Simulation summary

[hybrid DFT (HSE06)] triclinic Co₅Ni₇B₄ (cobalt nickel boride) (space group No. 1) (remark: doubtful: it includes the strain energy of another functional's geometry): energy of mixing from Ni3B and Co3B in the I-42m structure = -24.21 meV/atom